First-principles data

Tl2AuCl4 (space group P4/mmm)
functional: DFT-HSE06
calculated band-gap energy: 1.8 eV

K2PaTiTe4 (space group P2/m)
functional: DFT-HSE06
calculated band-gap energy: 0.8 eV